Calculated properties

## bare (111)-oriented platinum surface, C atom (in CH3; bonded to 3 H, and to Pt of the surface; one of 3 alike) of the adsorbed product of the step AlMe2* → AlMe* + Me* (earlier: AlMe3 monomer dissociates at its bond to Me), surface coverage 0.94 nm⁻²
RPBE ΔSCF on r2SCAN+rVV10 geometries results
remark: its lab check passed, but had no case like this; one Me had left the Al atom beforehand, which the equation doesn't show; the program warned about the relaxation's electronic state; the product may have lower forms
BE(C 1s) relative to the Fermi edge with single-line experimental calibration: 282.96 eV

## BiSbTe3 [P2/m], interstitial Ni, an ordered alloy, in the growth that favours it most, with chemical potentials relative to the elements of -0.5 eV for Ni
r2SCAN+rVV10 with HSE06 band edges results
remark: an unsure finite-size correction; a lower state may be missing; not checked against measurements
E_form at the VBM (q = +2): 1.03 eV
E_form at the VBM (q = +1): 1.40 eV
E_form at the VBM (q = 0): 1.26 eV
midgap formation energy: 1.26 eV

## dissociation of adsorbed NH into adsorbed H and N on Si/Ti-terminated Ti5Si3(0001)
harmonic transition-state theory on rev-vdW-DF2 results
remark: this method missed its lab check on barriers; the program warned about an electronic state; an adsorbed atom has sunk below the surface
lg(k_rev/s⁻¹) at 300 °C, site-normalised, unit coverages: -19.2

## polar Pca2_1 Hf0.5Zr0.5O2(001) slab between two RuAl(110) electrodes held at the same potential, 8 cation planes thick, ordered alloy, CsCl-type RuAl strained to fit the film, abrupt single-domain model, polarization counted from cubic fluorite, with 1/2 O removed and 1/2 N added for each outermost cation at its top interface, polarized toward the top interface, planes counted from the interface that the polarization points away from
r2SCAN+rVV10 results
remark: not checked against measurements
avg. cation Bader charge, cation plane no. 1: 2.49 e
avg. cation Bader charge, cation plane no. 2: 2.67 e
avg. cation Bader charge, cation plane no. 3: 2.67 e
avg. cation Bader charge, cation plane no. 4: 2.67 e
avg. cation Bader charge, cation plane no. 5: 2.67 e
avg. cation Bader charge, cation plane no. 6: 2.67 e